Simulation summary

Calculations on neutral H at an interstitial site in Hf2N (Pnnm) (supercell of 24 atoms) with DFT-PBEsol yield a DOS near EF (about ±0.4 eV) of 0.415 states/eV per atom.